Relaxed structures from a DFT study of an ordered alloy with Si on 1 of 8 Ga sites in GaAs (F-43m); neutral Ga7SiAs8 cell of symmetry F-43m, in shear on (111) along [11-2]

They can include metastable forms, forms that only their symmetry keeps from distorting, and reference structures, such as a clean host or a free molecule. Many lattices were held, and may come from another functional.

The crystal with its guest (Ga7SiAs8), relaxed in r2SCAN with the lattice free:
{"group": "F-43m", "cell": {"a": 11.356}, "sites": [["As", "16e", 0.1251, 0.1251, 0.1251], ["As", "16e", 0.1264, 0.1264, 0.6264], ["Ga", "4c", 0.25, 0.25, 0.25], ["Ga", "24f", 0, 0, 0.2485], ["Si", "4d", 0.25, 0.25, 0.75]]}

The crystal with its guest (Ga7SiAs8), relaxed in r2SCAN with its shear strain held at 1.4% and its other strains free:
{"group": "Cm", "cell": {"a": 13.86, "b": 8.03, "c": 8.087, "beta": 125.53}, "sites": [["As", "2a", 0.3757, 0, 0.6258], ["As", "2a", 0.3757, 0, 0.1262], ["As", "2a", 0.3763, 0.5, 0.6283], ["As", "2a", 0.3767, 0.5, 0.1244], ["As", "4b", 0.1238, 0.2466, 0.124], ["As", "4b", 0.1253, 0.2499, 0.6255], ["Ga", "2a", 0.0001, 0.5, 0.5002], ["Ga", "2a", 0.0008, 0, 0.5007], ["Ga", "2a", 0.4985, 0, 0.9986], ["Ga", "4b", 0.2498, 0.2483, 0.5012], ["Ga", "4b", 0.2499, 0.2482, 0.9982], ["Si", "2a", 0.4986, 0.5, 0.9978]]}

The crystal with its guest (Ga7SiAs8), relaxed in r2SCAN with its shear strain held at 3.5% and its other strains free:
{"group": "Cm", "cell": {"a": 13.81, "b": 8.018, "c": 8.179, "beta": 126.06}, "sites": [["As", "2a", 0.3767, 0, 0.6267], ["As", "2a", 0.3768, 0, 0.1273], ["As", "2a", 0.377, 0.5, 0.6281], ["As", "2a", 0.3771, 0.5, 0.1261], ["As", "4b", 0.1241, 0.2456, 0.1244], ["As", "4b", 0.126, 0.2496, 0.6263], ["Ga", "2a", 0.0003, 0.5, 0.5002], ["Ga", "2a", 0.4982, 0, 0.9981], ["Ga", "2a", 0.4999, 0.5, 0.4996], ["Ga", "4b", 0.2494, 0.2479, 0.5009], ["Ga", "4b", 0.2494, 0.2477, 0.9976], ["Si", "2a", 0.4961, 0.5, 0.9957]]}

The crystal with its guest (Ga7SiAs8), relaxed in r2SCAN with its shear strain held at 7% and its other strains free:
{"group": "Cm", "cell": {"a": 13.713, "b": 8.014, "c": 8.318, "beta": 127.01}, "sites": [["As", "2a", 0.3781, 0.5, 0.1278], ["As", "2a", 0.3781, 0, 0.6276], ["As", "2a", 0.3781, 0.5, 0.6289], ["As", "2a", 0.3781, 0, 0.1289], ["As", "4b", 0.1246, 0.2448, 0.1248], ["As", "4b", 0.1269, 0.249, 0.6271], ["Ga", "2a", 0.0005, 0.5, 0.5002], ["Ga", "2a", 0.4974, 0, 0.9971], ["Ga", "2a", 0.498, 0.5, 0.4979], ["Ga", "4b", 0.2487, 0.2474, 0.5005], ["Ga", "4b", 0.2487, 0.2473, 0.9964], ["Si", "2a", 0.4938, 0.5, 0.9938]]}

The crystal with its guest (Ga7SiAs8), relaxed in r2SCAN with its shear strain held at 10.5% and its other strains free:
{"group": "Cm", "cell": {"a": 13.601, "b": 8.021, "c": 8.446, "beta": 127.94}, "sites": [["As", "2a", 0.3789, 0.5, 0.1287], ["As", "2a", 0.3791, 0.5, 0.6299], ["As", "2a", 0.3792, 0, 0.1302], ["As", "2a", 0.3792, 0, 0.6288], ["As", "4b", 0.1256, 0.2442, 0.1259], ["As", "4b", 0.1273, 0.2485, 0.6275], ["Ga", "2a", 0.0004, 0.5, 0.5001], ["Ga", "2a", 0.496, 0.5, 0.4959], ["Ga", "2a", 0.4967, 0, 0.9964], ["Ga", "4b", 0.248, 0.2471, 0.995], ["Ga", "4b", 0.2482, 0.2473, 0.5005], ["Si", "2a", 0.4922, 0.5, 0.9922]]}

The crystal with its guest (Ga7SiAs8), relaxed in r2SCAN with its shear strain held at 14% and its other strains free:
{"group": "Cm", "cell": {"a": 13.501, "b": 8.034, "c": 8.573, "beta": 128.95}, "sites": [["As", "2a", 0.3794, 0.5, 0.1289], ["As", "2a", 0.3798, 0.5, 0.631], ["As", "2a", 0.3805, 0, 0.6302], ["As", "2a", 0.3806, 0, 0.1314], ["As", "4b", 0.1267, 0.2435, 0.127], ["As", "4b", 0.1277, 0.248, 0.6279], ["Ga", "2a", 0.4943, 0.5, 0.494], ["Ga", "2a", 0.4962, 0, 0.9958], ["Ga", "2a", 0.4999, 0, 0.4996], ["Ga", "4b", 0.2473, 0.2466, 0.9938], ["Ga", "4b", 0.2476, 0.2469, 0.5004], ["Si", "2a", 0.4906, 0.5, 0.9908]]}

The crystal with its guest (Ga7SiAs8), relaxed in r2SCAN with its shear strain held at 17.5% and its other strains free:
{"group": "Cm", "cell": {"a": 13.401, "b": 8.065, "c": 8.696, "beta": 129.98}, "sites": [["As", "2a", 0.3797, 0.5, 0.1283], ["As", "2a", 0.3799, 0.5, 0.6319], ["As", "2a", 0.3817, 0, 0.6315], ["As", "2a", 0.3819, 0, 0.1325], ["As", "4b", 0.1278, 0.243, 0.128], ["As", "4b", 0.1279, 0.2476, 0.6283], ["Ga", "2a", 0.4927, 0.5, 0.4925], ["Ga", "2a", 0.4961, 0, 0.9956], ["Ga", "2a", 0.4994, 0, 0.4991], ["Ga", "4b", 0.2468, 0.2464, 0.5002], ["Ga", "4b", 0.2468, 0.2461, 0.9928], ["Si", "2a", 0.49, 0.5, 0.99]]}

The crystal with its guest (Ga7SiAs8), relaxed in r2SCAN with its shear strain held at 21% and its other strains free:
{"group": "Cm", "cell": {"a": 13.307, "b": 8.1, "c": 8.815, "beta": 131.05}, "sites": [["As", "2a", 0.3799, 0.5, 0.1274], ["As", "2a", 0.3801, 0.5, 0.6332], ["As", "2a", 0.3829, 0, 0.6329], ["As", "2a", 0.3832, 0, 0.1335], ["As", "4b", 0.1281, 0.2474, 0.6283], ["As", "4b", 0.1291, 0.2428, 0.1292], ["Ga", "2a", 0.4911, 0.5, 0.4909], ["Ga", "2a", 0.4957, 0, 0.9953], ["Ga", "2a", 0.4987, 0, 0.4986], ["Ga", "4b", 0.2461, 0.2461, 0.4998], ["Ga", "4b", 0.2461, 0.2458, 0.9918], ["Si", "2a", 0.4898, 0.5, 0.9899]]}

The crystal with its guest (Ga7SiAs8), relaxed in r2SCAN with its shear strain held at 24.5% and its other strains free:
{"group": "Cm", "cell": {"a": 13.223, "b": 8.139, "c": 8.935, "beta": 132.16}, "sites": [["As", "2a", 0.3798, 0.5, 0.1262], ["As", "2a", 0.3803, 0.5, 0.6345], ["As", "2a", 0.3843, 0, 0.6346], ["As", "2a", 0.3844, 0, 0.1344], ["As", "4b", 0.1284, 0.247, 0.6284], ["As", "4b", 0.1304, 0.2426, 0.1306], ["Ga", "2a", 0.4898, 0.5, 0.4895], ["Ga", "2a", 0.4951, 0, 0.9948], ["Ga", "2a", 0.498, 0, 0.4978], ["Ga", "4b", 0.2452, 0.2453, 0.9905], ["Ga", "4b", 0.2454, 0.2455, 0.4996], ["Si", "2a", 0.4897, 0.5, 0.99]]}

The crystal with its guest (Ga7SiAs8), relaxed in r2SCAN with its shear strain held at 28% and its other strains free:
{"group": "Cm", "cell": {"a": 13.152, "b": 8.177, "c": 9.057, "beta": 133.28}, "sites": [["As", "2a", 0.3797, 0.5, 0.1248], ["As", "2a", 0.3806, 0.5, 0.6357], ["As", "2a", 0.3855, 0, 0.1353], ["As", "2a", 0.3861, 0, 0.6365], ["As", "4b", 0.1288, 0.247, 0.6288], ["As", "4b", 0.1317, 0.2426, 0.1319], ["Ga", "2a", 0.4886, 0.5, 0.4883], ["Ga", "2a", 0.4944, 0, 0.9944], ["Ga", "2a", 0.4972, 0, 0.4968], ["Ga", "4b", 0.244, 0.245, 0.9894], ["Ga", "4b", 0.2447, 0.2451, 0.4991], ["Si", "2a", 0.4895, 0.5, 0.9897]]}

The crystal with its guest (Ga7SiAs8), relaxed in r2SCAN with its shear strain held at 31.5% and its other strains free:
{"group": "Cm", "cell": {"a": 13.091, "b": 8.207, "c": 9.179, "beta": 134.43}, "sites": [["As", "2a", 0.3805, 0.5, 0.1239], ["As", "2a", 0.3811, 0.5, 0.6377], ["As", "2a", 0.3864, 0, 0.1356], ["As", "2a", 0.3875, 0, 0.6385], ["As", "4b", 0.129, 0.2474, 0.6289], ["As", "4b", 0.1337, 0.2428, 0.1338], ["Ga", "2a", 0.4879, 0.5, 0.4877], ["Ga", "2a", 0.4939, 0, 0.9942], ["Ga", "2a", 0.4948, 0, 0.4946], ["Ga", "4b", 0.2427, 0.2452, 0.9877], ["Ga", "4b", 0.2436, 0.245, 0.4985], ["Si", "2a", 0.49, 0.5, 0.9901]]}

The crystal with its guest (Ga7SiAs8), relaxed in r2SCAN with its shear strain held at 35% and its other strains free:
{"group": "Cm", "cell": {"a": 13.029, "b": 8.231, "c": 9.133, "beta": 134.41}, "sites": [["As", "2a", 0.2419, 0, 0.3596], ["As", "2a", 0.2486, 0.5, 0.3614], ["As", "2a", 0.2514, 0, 0.8634], ["As", "2a", 0.2581, 0.5, 0.8758], ["As", "4b", 0.4998, 0.2482, 0.3707], ["As", "4b", 0.5, 0.2569, 0.864], ["Ga", "2a", 0, 0, 0.5088], ["Ga", "2a", 0.0002, 0.5, 0.5121], ["Ga", "2a", 0.0003, 0.5, 0.0074], ["Ga", "4b", 0.2447, 0.2543, 0.5032], ["Ga", "4b", 0.2552, 0.2455, 0.0133], ["Si", "2a", 0.0001, 0, 0.0093]]}

The crystal with its guest (Ga7SiAs8), relaxed in r2SCAN with its shear strain held at 38.5% and its other strains free:
{"group": "Cm", "cell": {"a": 12.943, "b": 8.257, "c": 8.914, "beta": 133.22}, "sites": [["As", "2a", 0.24, 0, 0.3559], ["As", "2a", 0.248, 0.5, 0.3588], ["As", "2a", 0.252, 0, 0.8627], ["As", "2a", 0.2597, 0.5, 0.8764], ["As", "4b", 0.4998, 0.248, 0.3704], ["As", "4b", 0.4999, 0.2569, 0.8617], ["Ga", "2a", 0.0002, 0, 0.5112], ["Ga", "2a", 0.0003, 0.5, 0.0084], ["Ga", "2a", 0.0004, 0.5, 0.5141], ["Ga", "4b", 0.2447, 0.2542, 0.5043], ["Ga", "4b", 0.2554, 0.2454, 0.0152], ["Si", "2a", 0.4998, 0.5, 0.0093]]}

The crystal with its guest (Ga7SiAs8), relaxed in r2SCAN with its shear strain held at 42% and its other strains free:
{"group": "Cm", "cell": {"a": 12.857, "b": 8.282, "c": 8.694, "beta": 132.0}, "sites": [["As", "2a", 0.2381, 0, 0.3515], ["As", "2a", 0.2471, 0.5, 0.3562], ["As", "2a", 0.2525, 0, 0.8619], ["As", "2a", 0.261, 0.5, 0.8764], ["As", "4b", 0.4997, 0.257, 0.8594], ["As", "4b", 0.4999, 0.248, 0.3698], ["Ga", "2a", 0.0002, 0.5, 0.0093], ["Ga", "2a", 0.0005, 0, 0.514], ["Ga", "2a", 0.001, 0.5, 0.5169], ["Ga", "4b", 0.2451, 0.2538, 0.5059], ["Ga", "4b", 0.2554, 0.2456, 0.0171], ["Si", "2a", 0.4994, 0.5, 0.0095]]}

The crystal with its guest (Ga7SiAs8), relaxed in r2SCAN with its shear strain held at 45.5% and its other strains free:
{"group": "Cm", "cell": {"a": 12.77, "b": 8.298, "c": 8.475, "beta": 130.73}, "sites": [["As", "2a", 0.2359, 0, 0.3455], ["As", "2a", 0.246, 0.5, 0.3524], ["As", "2a", 0.2532, 0, 0.8602], ["As", "2a", 0.2627, 0.5, 0.8783], ["As", "4b", 0.4989, 0.2574, 0.8554], ["As", "4b", 0.5, 0.2478, 0.3699], ["Ga", "2a", 0.0003, 0.5, 0.0096], ["Ga", "2a", 0.0008, 0, 0.5181], ["Ga", "2a", 0.0038, 0.5, 0.5231], ["Ga", "4b", 0.2446, 0.2534, 0.5063], ["Ga", "4b", 0.2558, 0.2448, 0.0203], ["Si", "2a", 0.4987, 0.5, 0.0092]]}

The crystal with its guest (Ga7SiAs8), relaxed in r2SCAN with its shear strain held at 44.63% and its other strains free:
{"group": "Cm", "cell": {"a": 12.789, "b": 8.295, "c": 8.528, "beta": 131.04}, "sites": [["As", "2a", 0.2365, 0, 0.3469], ["As", "2a", 0.2463, 0.5, 0.3534], ["As", "2a", 0.253, 0, 0.8605], ["As", "2a", 0.2622, 0.5, 0.8783], ["As", "4b", 0.499, 0.2573, 0.8566], ["As", "4b", 0.4999, 0.2477, 0.3696], ["Ga", "2a", 0.0003, 0.5, 0.0097], ["Ga", "2a", 0.0007, 0, 0.5166], ["Ga", "2a", 0.0034, 0.5, 0.5217], ["Ga", "4b", 0.2449, 0.2534, 0.5062], ["Ga", "4b", 0.2555, 0.2449, 0.0194], ["Si", "2a", 0.4988, 0.5, 0.0093]]}

The crystal with its guest (Ga7SiAs8), relaxed in r2SCAN with its shear strain held at 43.75% and its other strains free:
{"group": "Cm", "cell": {"a": 12.811, "b": 8.292, "c": 8.583, "beta": 131.36}, "sites": [["As", "2a", 0.2368, 0, 0.348], ["As", "2a", 0.2466, 0.5, 0.3538], ["As", "2a", 0.2528, 0, 0.861], ["As", "2a", 0.2617, 0.5, 0.8781], ["As", "4b", 0.0001, 0.2522, 0.37], ["As", "4b", 0.4992, 0.2571, 0.8575], ["Ga", "2a", 0.0001, 0.5, 0.0097], ["Ga", "2a", 0.0008, 0, 0.5159], ["Ga", "2a", 0.003, 0.5, 0.5204], ["Ga", "4b", 0.245, 0.2536, 0.5058], ["Ga", "4b", 0.2554, 0.2449, 0.0188], ["Si", "2a", 0.4987, 0.5, 0.0089]]}

The crystal with its guest (Ga7SiAs8), relaxed in PBEsol with its shear strain held at 1.4% and its other strains free:
{"group": "Cm", "cell": {"a": 13.831, "b": 8.018, "c": 8.07, "beta": 125.54}, "sites": [["As", "2a", 0.3756, 0, 0.6257], ["As", "2a", 0.3756, 0, 0.1261], ["As", "2a", 0.3764, 0.5, 0.6286], ["As", "2a", 0.3767, 0.5, 0.1243], ["As", "4b", 0.1239, 0.2469, 0.1241], ["As", "4b", 0.1251, 0.2501, 0.6253], ["Ga", "2a", 0.0011, 0, 0.501], ["Ga", "2a", 0.4983, 0, 0.9983], ["Ga", "2a", 0.4999, 0, 0.4999], ["Ga", "4b", 0.2498, 0.2482, 0.5014], ["Ga", "4b", 0.2498, 0.2481, 0.9979], ["Si", "2a", 0.499, 0.5, 0.9984]]}

The crystal with its guest (Ga7SiAs8), relaxed in PBEsol with its shear strain held at 3.5% and its other strains free:
{"group": "Cm", "cell": {"a": 13.776, "b": 8.012, "c": 8.159, "beta": 126.05}, "sites": [["As", "2a", 0.3766, 0, 0.6267], ["As", "2a", 0.3767, 0, 0.1272], ["As", "2a", 0.3769, 0.5, 0.6285], ["As", "2a", 0.377, 0.5, 0.1257], ["As", "4b", 0.1243, 0.2461, 0.1246], ["As", "4b", 0.1257, 0.2498, 0.626], ["Ga", "2a", 0.0001, 0, 0.4999], ["Ga", "2a", 0.4981, 0, 0.998], ["Ga", "2a", 0.4999, 0, 0.4999], ["Ga", "4b", 0.2494, 0.2478, 0.501], ["Ga", "4b", 0.2494, 0.2477, 0.9972], ["Si", "2a", 0.4969, 0.5, 0.9964]]}

The crystal with its guest (Ga7SiAs8), relaxed in PBEsol with its shear strain held at 7% and its other strains free:
{"group": "Cm", "cell": {"a": 13.681, "b": 8.007, "c": 8.299, "beta": 127.0}, "sites": [["As", "2a", 0.3778, 0.5, 0.1272], ["As", "2a", 0.3779, 0.5, 0.6291], ["As", "2a", 0.3781, 0, 0.6279], ["As", "2a", 0.3782, 0, 0.1289], ["As", "4b", 0.125, 0.2451, 0.1253], ["As", "4b", 0.1266, 0.2493, 0.6268], ["Ga", "2a", 0.4975, 0, 0.9972], ["Ga", "2a", 0.4984, 0.5, 0.4982], ["Ga", "2a", 0.5, 0, 0.4998], ["Ga", "4b", 0.2486, 0.2471, 0.996], ["Ga", "4b", 0.2487, 0.2474, 0.5007], ["Si", "2a", 0.4944, 0.5, 0.9942]]}

The crystal with its guest (Ga7SiAs8), relaxed in PBEsol with its shear strain held at 10.5% and its other strains free:
{"group": "Cm", "cell": {"a": 13.575, "b": 8.016, "c": 8.429, "beta": 127.96}, "sites": [["As", "2a", 0.3785, 0.5, 0.1278], ["As", "2a", 0.3788, 0.5, 0.6302], ["As", "2a", 0.3794, 0, 0.629], ["As", "2a", 0.3794, 0, 0.1303], ["As", "4b", 0.1259, 0.2446, 0.1263], ["As", "4b", 0.1272, 0.2486, 0.6274], ["Ga", "2a", 0.4964, 0.5, 0.496], ["Ga", "2a", 0.4967, 0, 0.9963], ["Ga", "2a", 0.4999, 0, 0.4996], ["Ga", "4b", 0.2478, 0.2468, 0.9948], ["Ga", "4b", 0.2481, 0.2471, 0.5004], ["Si", "2a", 0.493, 0.5, 0.993]]}

The crystal with its guest (Ga7SiAs8), relaxed in PBEsol with its shear strain held at 14% and its other strains free:
{"group": "Cm", "cell": {"a": 13.475, "b": 8.027, "c": 8.555, "beta": 128.97}, "sites": [["As", "2a", 0.3791, 0.5, 0.1279], ["As", "2a", 0.3794, 0.5, 0.6313], ["As", "2a", 0.3808, 0, 0.6304], ["As", "2a", 0.3809, 0, 0.1316], ["As", "4b", 0.1272, 0.244, 0.1276], ["As", "4b", 0.1275, 0.248, 0.6278], ["Ga", "2a", 0.4943, 0.5, 0.494], ["Ga", "2a", 0.4962, 0, 0.9957], ["Ga", "2a", 0.4996, 0, 0.4991], ["Ga", "4b", 0.2471, 0.2464, 0.9934], ["Ga", "4b", 0.2473, 0.2466, 0.5003], ["Si", "2a", 0.4916, 0.5, 0.9917]]}

The crystal with its guest (Ga7SiAs8), relaxed in PBEsol with its shear strain held at 17.5% and its other strains free:
{"group": "Cm", "cell": {"a": 13.376, "b": 8.05, "c": 8.677, "beta": 130.01}, "sites": [["As", "2a", 0.3794, 0.5, 0.1275], ["As", "2a", 0.3797, 0.5, 0.6323], ["As", "2a", 0.3823, 0, 0.1329], ["As", "2a", 0.3823, 0, 0.632], ["As", "4b", 0.1279, 0.2476, 0.6281], ["As", "4b", 0.1285, 0.2435, 0.1288], ["Ga", "2a", 0.4925, 0.5, 0.4923], ["Ga", "2a", 0.4958, 0, 0.9954], ["Ga", "2a", 0.4989, 0, 0.4985], ["Ga", "4b", 0.2463, 0.2458, 0.9922], ["Ga", "4b", 0.2465, 0.246, 0.5], ["Si", "2a", 0.4907, 0.5, 0.9908]]}

The crystal with its guest (Ga7SiAs8), relaxed in PBEsol with its shear strain held at 21% and its other strains free:
{"group": "Cm", "cell": {"a": 13.28, "b": 8.084, "c": 8.796, "beta": 131.08}, "sites": [["As", "2a", 0.3794, 0.5, 0.1265], ["As", "2a", 0.3799, 0.5, 0.6334], ["As", "2a", 0.3837, 0, 0.134], ["As", "2a", 0.3839, 0, 0.6338], ["As", "4b", 0.1281, 0.2473, 0.6283], ["As", "4b", 0.1299, 0.2432, 0.1301], ["Ga", "2a", 0.4909, 0.5, 0.4906], ["Ga", "2a", 0.4954, 0, 0.9951], ["Ga", "2a", 0.4982, 0, 0.4978], ["Ga", "4b", 0.2454, 0.2453, 0.991], ["Ga", "4b", 0.2458, 0.2455, 0.4997], ["Si", "2a", 0.4903, 0.5, 0.9905]]}

The crystal with its guest (Ga7SiAs8), relaxed in PBEsol with its shear strain held at 24.5% and its other strains free:
{"group": "Cm", "cell": {"a": 13.191, "b": 8.123, "c": 8.912, "beta": 132.19}, "sites": [["As", "2a", 0.3795, 0.5, 0.1255], ["As", "2a", 0.3801, 0.5, 0.6345], ["As", "2a", 0.3851, 0, 0.1352], ["As", "2a", 0.3853, 0, 0.6355], ["As", "4b", 0.1285, 0.2471, 0.6286], ["As", "4b", 0.1312, 0.243, 0.1314], ["Ga", "2a", 0.4896, 0.5, 0.4893], ["Ga", "2a", 0.495, 0, 0.9948], ["Ga", "2a", 0.4973, 0, 0.497], ["Ga", "4b", 0.2445, 0.2449, 0.9899], ["Ga", "4b", 0.2449, 0.2451, 0.499], ["Si", "2a", 0.49, 0.5, 0.9902]]}

The crystal with its guest (Ga7SiAs8), relaxed in PBEsol with its shear strain held at 28% and its other strains free:
{"group": "Cm", "cell": {"a": 13.113, "b": 8.161, "c": 9.03, "beta": 133.31}, "sites": [["As", "2a", 0.38, 0.5, 0.1248], ["As", "2a", 0.3805, 0.5, 0.636], ["As", "2a", 0.3865, 0, 0.6369], ["As", "2a", 0.3866, 0, 0.1363], ["As", "4b", 0.129, 0.2472, 0.629], ["As", "4b", 0.1327, 0.243, 0.1328], ["Ga", "2a", 0.4888, 0.5, 0.4886], ["Ga", "2a", 0.4942, 0, 0.994], ["Ga", "2a", 0.4958, 0, 0.4957], ["Ga", "4b", 0.2435, 0.2447, 0.9889], ["Ga", "4b", 0.2437, 0.245, 0.4981], ["Si", "2a", 0.4899, 0.5, 0.9901]]}

The crystal with its guest (Ga7SiAs8), relaxed in PBEsol with its shear strain held at 31.5% and its other strains free:
{"group": "Cm", "cell": {"a": 13.047, "b": 8.19, "c": 9.149, "beta": 134.46}, "sites": [["As", "2a", 0.3812, 0.5, 0.1248], ["As", "2a", 0.3814, 0.5, 0.6379], ["As", "2a", 0.3876, 0, 0.6382], ["As", "2a", 0.3879, 0, 0.1372], ["As", "4b", 0.1296, 0.2476, 0.6297], ["As", "4b", 0.1343, 0.2432, 0.1344], ["Ga", "2a", 0.4883, 0.5, 0.4882], ["Ga", "2a", 0.493, 0, 0.9928], ["Ga", "2a", 0.4937, 0, 0.4936], ["Ga", "4b", 0.2423, 0.2451, 0.4968], ["Ga", "4b", 0.2423, 0.2449, 0.9879], ["Si", "2a", 0.49, 0.5, 0.99]]}

The crystal with its guest (Ga7SiAs8), relaxed in PBEsol with its shear strain held at 38.5% and its other strains free:
{"group": "Cm", "cell": {"a": 12.872, "b": 8.238, "c": 8.856, "beta": 133.2}, "sites": [["As", "2a", 0.2413, 0, 0.3554], ["As", "2a", 0.2482, 0.5, 0.3578], ["As", "2a", 0.2516, 0, 0.8616], ["As", "2a", 0.2584, 0.5, 0.8737], ["As", "4b", 0.4997, 0.2568, 0.8617], ["As", "4b", 0.4999, 0.2485, 0.3684], ["Ga", "2a", 0.0001, 0.5, 0.0096], ["Ga", "2a", 0.0004, 0, 0.5123], ["Ga", "2a", 0.0007, 0.5, 0.5146], ["Ga", "4b", 0.2463, 0.2539, 0.5068], ["Ga", "4b", 0.2539, 0.2458, 0.0151], ["Si", "2a", 0.4998, 0.5, 0.0112]]}

The crystal with its guest (Ga7SiAs8), relaxed in PBEsol with its shear strain held at 42% and its other strains free:
{"group": "Cm", "cell": {"a": 12.775, "b": 8.265, "c": 8.622, "beta": 131.99}, "sites": [["As", "2a", 0.24, 0, 0.3521], ["As", "2a", 0.2477, 0.5, 0.3546], ["As", "2a", 0.2518, 0, 0.8589], ["As", "2a", 0.2594, 0.5, 0.8747], ["As", "4b", 0.4995, 0.2573, 0.8592], ["As", "4b", 0.5, 0.2479, 0.3674], ["Ga", "2a", 0.0002, 0.5, 0.0102], ["Ga", "2a", 0.0004, 0, 0.5139], ["Ga", "2a", 0.0015, 0.5, 0.5189], ["Ga", "4b", 0.2465, 0.254, 0.5084], ["Ga", "4b", 0.2539, 0.2451, 0.0172], ["Si", "2a", 0.4994, 0.5, 0.0123]]}

The crystal with its guest (Ga7SiAs8), relaxed in PBEsol with its shear strain held at 35% and its other strains free:
{"group": "Cm", "cell": {"a": 12.97, "b": 8.213, "c": 9.086, "beta": 134.39}, "sites": [["As", "2a", 0.2424, 0, 0.3598], ["As", "2a", 0.2488, 0.5, 0.3592], ["As", "2a", 0.2509, 0, 0.862], ["As", "2a", 0.2574, 0.5, 0.8742], ["As", "4b", 0, 0.2431, 0.8641], ["As", "4b", 0.5, 0.2478, 0.3694], ["Ga", "2a", 0.0002, 0, 0.5085], ["Ga", "2a", 0.4997, 0, 0.008], ["Ga", "2a", 0.4998, 0, 0.5129], ["Ga", "4b", 0.246, 0.255, 0.5052], ["Ga", "4b", 0.2542, 0.2455, 0.0135], ["Si", "2a", 0.0001, 0, 0.011]]}

The crystal with its guest (Ga7SiAs8), relaxed in RPBE with its shear strain held at 1.4% and its other strains free:
{"group": "Cm", "cell": {"a": 14.205, "b": 8.227, "c": 8.291, "beta": 125.47}, "sites": [["As", "2a", 0.3757, 0, 0.6257], ["As", "2a", 0.3757, 0, 0.1264], ["As", "2a", 0.3768, 0.5, 0.6298], ["As", "2a", 0.3772, 0.5, 0.1239], ["As", "4b", 0.1235, 0.2458, 0.1238], ["As", "4b", 0.1251, 0.2502, 0.6254], ["Ga", "2a", 0.0014, 0, 0.5012], ["Ga", "2a", 0.498, 0, 0.9979], ["Ga", "2a", 0.4999, 0, 0.5], ["Ga", "4b", 0.2498, 0.2479, 0.5017], ["Ga", "4b", 0.2498, 0.2478, 0.9975], ["Si", "2a", 0.4989, 0.5, 0.9982]]}

The crystal with its guest (Ga7SiAs8), relaxed in RPBE with its shear strain held at 3.5% and its other strains free:
{"group": "Cm", "cell": {"a": 14.14, "b": 8.221, "c": 8.379, "beta": 125.95}, "sites": [["As", "2a", 0.3764, 0, 0.6266], ["As", "2a", 0.3766, 0, 0.1273], ["As", "2a", 0.3772, 0.5, 0.6301], ["As", "2a", 0.3775, 0.5, 0.1248], ["As", "4b", 0.124, 0.2451, 0.1243], ["As", "4b", 0.1255, 0.2499, 0.6258], ["Ga", "2a", 0.0003, 0, 0.5001], ["Ga", "2a", 0.4978, 0, 0.9976], ["Ga", "2a", 0.5, 0, 0.5], ["Ga", "4b", 0.2494, 0.2477, 0.5014], ["Ga", "4b", 0.2495, 0.2475, 0.9968], ["Si", "2a", 0.4976, 0.5, 0.997]]}

The crystal with its guest (Ga7SiAs8), relaxed in RPBE with its shear strain held at 7% and its other strains free:
{"group": "Cm", "cell": {"a": 14.034, "b": 8.225, "c": 8.52, "beta": 126.87}, "sites": [["As", "2a", 0.3776, 0, 0.6277], ["As", "2a", 0.3777, 0, 0.1283], ["As", "2a", 0.378, 0.5, 0.6309], ["As", "2a", 0.378, 0.5, 0.1257], ["As", "4b", 0.1246, 0.2442, 0.125], ["As", "4b", 0.1259, 0.2493, 0.6262], ["Ga", "2a", 0.0001, 0.5, 0.4999], ["Ga", "2a", 0.4975, 0, 0.9971], ["Ga", "2a", 0.4984, 0.5, 0.4983], ["Ga", "4b", 0.2489, 0.2471, 0.9956], ["Ga", "4b", 0.249, 0.2473, 0.5014], ["Si", "2a", 0.4958, 0.5, 0.9957]]}

The crystal with its guest (Ga7SiAs8), relaxed in RPBE with its shear strain held at 10.5% and its other strains free:
{"group": "Cm", "cell": {"a": 13.922, "b": 8.234, "c": 8.652, "beta": 127.83}, "sites": [["As", "2a", 0.3786, 0.5, 0.126], ["As", "2a", 0.3788, 0, 0.1293], ["As", "2a", 0.3788, 0, 0.6289], ["As", "2a", 0.3788, 0.5, 0.6321], ["As", "4b", 0.1255, 0.2436, 0.1259], ["As", "4b", 0.1262, 0.2487, 0.6265], ["Ga", "2a", 0.4964, 0.5, 0.4961], ["Ga", "2a", 0.4972, 0, 0.9967], ["Ga", "2a", 0.4999, 0, 0.4996], ["Ga", "4b", 0.2482, 0.2468, 0.9944], ["Ga", "4b", 0.2485, 0.2471, 0.5016], ["Si", "2a", 0.4945, 0.5, 0.9946]]}

The crystal with its guest (Ga7SiAs8), relaxed in RPBE with its shear strain held at 14% and its other strains free:
{"group": "Cm", "cell": {"a": 13.814, "b": 8.249, "c": 8.781, "beta": 128.82}, "sites": [["As", "2a", 0.379, 0.5, 0.1261], ["As", "2a", 0.3795, 0.5, 0.6332], ["As", "2a", 0.38, 0, 0.1304], ["As", "2a", 0.3801, 0, 0.6303], ["As", "4b", 0.1265, 0.243, 0.1269], ["As", "4b", 0.1265, 0.2481, 0.6269], ["Ga", "2a", 0.4942, 0.5, 0.4938], ["Ga", "2a", 0.4971, 0, 0.9965], ["Ga", "2a", 0.4998, 0, 0.4994], ["Ga", "4b", 0.2476, 0.2464, 0.9933], ["Ga", "4b", 0.248, 0.2468, 0.5016], ["Si", "2a", 0.4932, 0.5, 0.9933]]}

The crystal with its guest (Ga7SiAs8), relaxed in RPBE with its shear strain held at 17.5% and its other strains free:
{"group": "Cm", "cell": {"a": 13.723, "b": 8.262, "c": 8.911, "beta": 129.9}, "sites": [["As", "2a", 0.3795, 0.5, 0.126], ["As", "2a", 0.38, 0.5, 0.6342], ["As", "2a", 0.3815, 0, 0.1317], ["As", "2a", 0.3816, 0, 0.6317], ["As", "4b", 0.1268, 0.2474, 0.6271], ["As", "4b", 0.1277, 0.2424, 0.128], ["Ga", "2a", 0.4919, 0.5, 0.4917], ["Ga", "2a", 0.4968, 0, 0.9964], ["Ga", "2a", 0.4996, 0, 0.4993], ["Ga", "4b", 0.2469, 0.2461, 0.992], ["Ga", "4b", 0.2472, 0.2463, 0.5014], ["Si", "2a", 0.4918, 0.5, 0.992]]}
